Simulation summary

| crystal | symmetry | functional | N(E) within ~0.2 eV of E<sub>F</sub> [states/eV per atom] |
|---|---|---|---|
| intermetallic TiAl | Cmmm | r²SCAN | 0.793 |